We ran hybrid DFT (HSE06) on Co2O3 (R-3c) and found that its absolute Raman efficiency of the dominant line above 50 cm⁻¹ at the HSE06 level is 377.6 10⁻⁹ per cm and steradian, its total Raman scattering efficiency above 50 cm⁻¹ (HSE06, LO modes excluded) is 1116.6 10⁻⁹ per cm and steradian, its fraction of the total integrated Raman intensity in the strongest peak (HSE06) is 34 % and its highest Γ-point phonon frequency without LO–TO splitting (HSE06) is 738 cm⁻¹.